compound  system  method  remark  energy gained by binding F, relative to interstitial F 5.2 Å into a-SiO2, for EF at the Si valence-band edge [eV]
an O vacancy with added F near the interface of SiO2 on Si(001) (model 3)  0.4 Å into the amorphous SiO2 from interface 1  HSE06  one site in one model; not checked against measurements  2.43